AlCr<sub>3</sub> (Pm-3n), indium on the aluminum site (InAl), doped with 12.5% indium by r²SCAN → D(E) averaged from about 0.4 eV below to about 0.4 eV above E<sub>F</sub> 0.658 states/eV per atom